Computed values

Calculations on the (100) surface of NaLiGa2Te4 (I-4) (10.1 Å film) with GGA-PBEsol yield an ionization potential (IP) of 5.3 eV.
With PBE+D3(BJ), we obtain for a Cu3InO2(0001) slab (R-3m, #166) (13.1 Å thick film) an ionization potential (IP) of 4.4 eV.
With rSCAN, we obtain for an AgLiF2(100) slab (Pmn21, #31) (7.8 Å thick film) an ionization potential (IP) of 6.3 eV.
With GGA-PBEsol, we obtain for the (010) surface of Sc3In2GaN6 (C2/m) (9.6 Å film) an ionization potential (IP) of 4.2 eV.
With HSE06@PBE, we obtain for a B1 magnesium sulphide(001) slab (13.1 Å thick film) an ionization potential (IP) of 6.2 eV.
With PBE+D3(BJ), we obtain for a sheet of ordered Hf0.5Zr0.5S2 (C2/m, #12) (thickness of 2 layers) an ionization potential (IP) of 6.3 eV.
Calculations on a ZnCd2Te3(100) slab (I-4m2, #119) (6.7 Å thick film) with revPBE+D3(BJ) yield an ionization potential (IP) of 5.1 eV.
With LAK, we obtain for an ordered Sc0.5Al0.5N(001) slab (I41/amd, #141) (6.3 Å thick film) an ionization potential (IP) of 4.0 eV.
With HSEsol, we obtain for a sheet of HfPtSe2Te2 (remark: doubtful: the cells may differ in a second way, such as a distortion that only some of them made, so their differences needn't come from the stated change) an ionization potential (IP) of 4.9 eV.
With PBE+D3, we obtain for a sheet of ordered Sn0.5Ge0.5Bi2Te4 (Cm, #8) (1 ML) (remark: doubtful) an ionization potential (IP) of 5.1 eV.
Calculations on an ordered CdSe0.5Te0.5(11-20) slab (P3m1, #156) (4.4 Å thick film) with r²SCAN yield an ionization potential (IP) of 6.0 eV.
With LAK, we obtain for a sheet of matlockite-type bismuthyl iodide (thickness of 3 layers) an ionization potential (IP) of 6.6 eV.
With HSE06@PBE, we obtain for the (110) surface of thortveitite-type In2Ge2O7 (C2/m) (10.6 Å film) an ionization potential (IP) of 8.8 eV.
Calculations on a tetragonal hafnium dioxide(100) slab (7.1 Å thick film) with MS2 yield an ionization potential (IP) of 6.0 eV.
With GGA-PBEsol, we obtain for an ordered Sc0.5Ga0.5N(010) slab (Pmc21, #26) (11.8 Å thick film) an ionization potential (IP) of 3.9 eV.
Calculations on an InCu2LaO4(010) slab (C2/m, #12) (5.5 Å thick film) with LDA yield an ionization potential (IP) of 4.3 eV.